Calculations on the reaction Si(OH)(OtBu)3 → C12H27O4Si* + H* (by C-H scission; Si(OH)(OtBu)3 = tris(tert-butoxy)(hydroxy)silane) on clean (111) facet of Cu (1.48 nm² slab cell, gas phase at 10 Pa) with transition-state theory on r2SCAN+rVV10 (remark: this method missed its lab check on sticking probabilities; with estimated vibrations) yield a lg(A/s⁻¹) for the forward reaction of the adsorbed reactant, T = 250 °C of 12.7 and a log10 of the rate constant from the adsorbed state in s⁻¹ at 250 °C of 0.6.

Calculations on the reaction HfCp2Me2 → C12H15Hf* + H* (by C-H scission; HfCp2Me2 = bis(cyclopentadienyl)dimethylhafnium) at a full inhibitor layer of butanal (bound by butanal → C4H7O* + ½ H2; 3.8 per nm²) on clean (0001) facet of Ru (1.57 nm² slab cell, gas phase at 10 Pa) with transition-state theory on r2SCAN+rVV10 (remark: not checked against measurements; the inhibitors move aside, over an unknown barrier; with estimated vibrations) yield a lg(A/s⁻¹) for the forward reaction of the adsorbed reactant, T = 250 °C of 10.6 and a log10 of the rate constant from the adsorbed state in s⁻¹ at 250 °C of -6.7.

With transition-state theory on r2SCAN+rVV10, we obtain for the reaction InMe3 → InMe2* + Me* (InMe3 = trimethylindium) at a full inhibitor layer of aniline (bound by aniline → C6H6N* + ½ H2; 4.5 per nm²), less one molecule per cell, on clean TiN(100) (1.78 nm² slab cell, gas phase at 10 Pa) (remark: not checked against measurements; its electronic state is in doubt; with estimated vibrations) a lg(A/s⁻¹) for the forward reaction of the adsorbed reactant, T = 250 °C of 13.2 and a log10 of the rate constant from the adsorbed state in s⁻¹ at 250 °C of 3.8.

With transition-state theory on r2SCAN+rVV10, we obtain for the reaction HfCl4 → HfCl3* + Cl* at a full inhibitor layer of octylphosphonic acid (bound by OctPO3H2 + OH* → PC8H17O3* + H* + H2O; 5.0 per nm²) on amorphous HfO2 with 6.7 OH per nm² (1.19 nm² cell, gas at 10 Pa) (remark: not checked against measurements; from a constrained structure, not a true saddle; one patch of a glass that a learned potential made; the reference layer relaxed to a lower form; with estimated vibrations) a lg(A/s⁻¹) for the forward reaction of the adsorbed reactant, T = 250 °C of 11.0 and a log10 of the rate constant from the adsorbed state in s⁻¹ at 250 °C of -19.8.

With transition-state theory on r2SCAN+rVV10, we obtain for the reaction W(CO)6 → W(CO)5* + CO* at a full inhibitor layer of butanethiol (bound by BuSH → C4H9S* + ½ H2; 6.1 per nm²), less one molecule per cell, on bare W(110) (1.48 nm² cell, gas at 10 Pa) (remark: not checked against measurements; a structure isn't fully relaxed; an upper limit; from a constrained structure, not a true saddle; the reference layer relaxed to a lower form; the top may be a constrained point on the way into the layer; the true top may be higher; with estimated vibrations) a lg(A/s⁻¹) for the forward reaction of the adsorbed reactant, T = 250 °C of 12.1 and a log10 of the rate constant from the adsorbed state in s⁻¹ at 250 °C of -12.3.